DFT results

r2SCAN run on orthorhombic ZrRuSi (Pnma) finished: longest distance from Ru to its first shell of neighbours = 2.508 Å
v2-sregTM run on tetragonal MnRhPt6 (I4/mmm) finished: net moment = 0.00 μB per atom